Task: estimate the hybrid DFT (HSE06) result for a substitutional Pt impurity at the Si site in quartz (silicon(IV) oxide) (space group P3221) (charge 0, spin 1, about C2 symmetry, nucleus: Pt with 4 O at 1.87 to 1.89 Å, part of the defect and with the most spin) (remark: transition-metal guests' couplings missed their lab check; much of the isotropic part may be the PAW potential's error; the orbital term is left out, and may be large).
Answer: principal ¹⁹⁵Pt hyperfine value (smallest in size) -506 MHz, principal ¹⁹⁵Pt hyperfine value (middle in size) -694 MHz, principal ¹⁹⁵Pt hyperfine value (largest in size) -741 MHz and core-polarization part of the isotropic ¹⁹⁵Pt hyperfine coupling -1013 MHz

Task: estimate the hybrid DFT (HSE06) result for F at an interstitial site paired with a Pt substitutional in elemental silicon (charge 0, spin 1/2, about Cs symmetry, nucleus: Pt with 4 Si at 2.25 to 2.35 Å, part of the defect and with the most spin) (remark: transition-metal guests' couplings missed their lab check; sensitive to the k-mesh; much of the isotropic part may be the PAW potential's error; the orbital term is left out, and may be large).
Answer: principal ¹⁹⁵Pt hyperfine value (smallest in size) 128 MHz, principal ¹⁹⁵Pt hyperfine value (middle in size) -660 MHz, principal ¹⁹⁵Pt hyperfine value (largest in size) -770 MHz and core-polarization part of the isotropic ¹⁹⁵Pt hyperfine coupling -70 MHz

Task: estimate the hybrid DFT (HSE06) result for interstitial Pt in β-Si3N4 (space group P63/m) (charge -1, spin 1/2, about C3h symmetry, nucleus: Pt with 9 N at 2.55 to 2.93 Å and 3 Si at 2.58 Å, part of the defect and with the most spin) (remark: transition-metal guests' couplings missed their lab check; this charge is never the stable one; much of the isotropic part may be the PAW potential's error; the orbital term is left out, and may be large).
Answer: principal ¹⁹⁵Pt hyperfine value (smallest in size) 26371 MHz, principal ¹⁹⁵Pt hyperfine value (middle in size) 26371 MHz, principal ¹⁹⁵Pt hyperfine value (largest in size) 26425 MHz and core-polarization part of the isotropic ¹⁹⁵Pt hyperfine coupling 192 MHz